* MnPd$_{6}$Pt$_{5}$ in No. 65: r²SCAN max. atomic-sphere spin moment m$_{s}$ 4.13 μ_B
* Tl$_{3}$Ce$_{2}$BiSe$_{6}$ in No. 12: r²SCAN+rVV10 max. atomic-sphere spin moment m$_{s}$ 1.02 μ_B
* SrLa$_{2}$IrO$_{6}$ in No. 14: r²SCAN max. atomic-sphere spin moment m$_{s}$ 0.49 μ_B, stabilization energy of the best altermagnetic state over the best competing magnetic state -2.4 meV per magnetic atom
* RaCoOsO$_{6}$ in No. 149: r²SCAN+U max. atomic-sphere spin moment m$_{s}$ 0.42 μ_B
* VMoPt2 in Cmmm: r²SCAN max. atomic-sphere spin moment m$_{s}$ 1.29 μ_B
* CaGe2VO6 in C2/c: r²SCAN+U max. atomic-sphere spin moment m$_{s}$ 2.22 μ_B
* inverse trirutile Cr$_{2}$WO$_{6}$: r²SCAN+U max. atomic-sphere spin moment m$_{s}$ 2.40 μ_B, stabilization energy of the best altermagnetic state over the best competing magnetic state -15 meV per magnetic atom [experimental value: ordered moment = 2.14 μB (for Cr, 4.2 K)]
* La$_{2}$MnIr$_{3}$ in No. 166: r²SCAN max. atomic-sphere spin moment m$_{s}$ 3.61 μ_B
* Sr2Ni(BO3)2 in C2/m: r²SCAN+U max. atomic-sphere spin moment m$_{s}$ 1.73 μ_B
* CrPd$_{12}$Al$_{3}$ in No. 123: r²SCAN max. atomic-sphere spin moment m$_{s}$ 3.36 μ_B
* LaCo$_{2}$Ga$_{2}$ in No. 139: r²SCAN max. atomic-sphere spin moment m$_{s}$ 1.35 μ_B
* Sc$_{3}$Co$_{7}$Al$_{2}$ in No. 166: r²SCAN max. atomic-sphere spin moment m$_{s}$ 1.86 μ_B